* FeCoPd4 (P4/mmm, #123): DFT-r2SCAN Fe-3d N(EF) per eV per Fe atom 0.67, Co-3d N(EF) per eV per Co atom 1.07, Pd-4d N(EF) per eV per Pd atom 0.31
* Mg4ZrNb3N8 (R-3m, #166): DFT-r2SCAN (ρλ)_max (worst transport axis) 39.3 ×10⁻¹⁶ Ω m²